When the (11-20) face of BaPdO₃ (P6₃mc, no. 186) (8.5 Å thick film) is calculated with DFT (PBEsol), the theoretical Eg (direct) is 1.161 eV.
We ran BEEF-vdW on a neutral Sc(Co) center in Sc₃CoZn₂ (P4/mmm, no. 123) (supercell size: 24 atoms) and found that its density of states within about 0.4 eV of the Fermi energy is 0.909 states/eV per atom, its DOS spin polarization near EF is -1.11 % and its largest single-site spin moment (m_max) is 0.730 μB.
We ran DFT (PBEsol) on Sr₂Au₃Ga (Pmm2, no. 25) and found that its density of states within about 0.4 eV of the Fermi energy is 0.514 states/eV per atom.
When the (100) face of AlB₂As₃ (I-4m2, no. 119) (5.3 Å thick film) is calculated with DFT (PBEsol), the work function is 4.89 eV.
When a W(Ta) center in Ti₃Ta₂NbRu₆ (P-3m1, no. 164) (sublattice concentration 1/8) is calculated with HSE06 hybrid DFT, the substitution energy E_sub is 1.88 eV.
We ran DFT (PBEsol) on the (010) face of Pt₅NiGe₄ (Amm2, no. 38) (5.2 Å thick film) and found that its work function is 5.14 eV.
When Ca₃IrO₆ (R-3, no. 148) is calculated with MACE-MPA-0 (machine-learned potential), the heat of formation is -2.29 eV atom⁻¹.
When the (100) face of RbKMgH₄ (I4mm, no. 107) (6.1 Å thick film) is calculated with HSE06 hybrid DFT, the theoretical band gap is 3.11 eV.